Simulation summary

| Compound | Space group | Functional | Ga–Ga nearest-neighbor distance [Å] | Nearest-neighbour bond length d(Ta–Ga) [Å] | Nearest-neighbour bond length d(Zr–Ga) [Å] |
|---|---|---|---|---|---|
| ZrTaGa | Ima2, No. 46 | DFT (r2SCAN) | 2.61 | 2.75 | 2.78 |